Simulation summary

According to DFT-r2SCAN, antifluorite Li2Se (Fm-3m) has a mean phonon frequency (Li) of 317 cm-1 and a mean phonon frequency (Se) of 124 cm-1.

At the DFT-r2SCAN level, Ga3AlN4 (Cm) shows a mean phonon frequency (Ga) of 244 cm-1, a mean phonon frequency (Al) of 428 cm-1 and a mean phonon frequency (N) of 606 cm-1.

At the DFT-r2SCAN level, GaPO4 (C2221) shows a mean phonon frequency (Ga) of 251 cm-1, a mean phonon frequency (P) of 655 cm-1 and a mean phonon frequency (O) of 530 cm-1.

At the DFT-r2SCAN level, Zn2(TeO3)F2 (Pnma) shows a mean phonon frequency (Zn) of 176 cm-1, a mean phonon frequency (Te) of 190 cm-1, a mean phonon frequency (O) of 439 cm-1 and a mean phonon frequency (F) of 255 cm-1.

According to DFT-r2SCAN, Ag2GaBSe4 (I-4) has a mean phonon frequency (Ag) of 73 cm-1, a mean phonon frequency (Ga) of 172 cm-1, a mean phonon frequency (B) of 515 cm-1 and a mean phonon frequency (Se) of 163 cm-1.

According to r2SCAN+rVV10, CuMg2InSe4 (Cm) has a mean phonon frequency of 163 cm-1, a Debye temperature of the mean phonon frequency of 313 K, a widest phonon gap of 25 cm-1, a zero point energy of 30.4 meV/atom and an isochoric specific heat at 298 K of 0.344 J/(g K).

At the DFT-r2SCAN level, Ca5MgS6 (C2/m) shows a mean phonon frequency (Ca) of 191 cm-1, a mean phonon frequency (Mg) of 174 cm-1 and a mean phonon frequency (S) of 217 cm-1.

According to DFT-r2SCAN, Y2AlSi2 (Immm) has a mean phonon frequency (Y) of 152 cm-1, a mean phonon frequency (Al) of 226 cm-1 and a mean phonon frequency (Si) of 270 cm-1.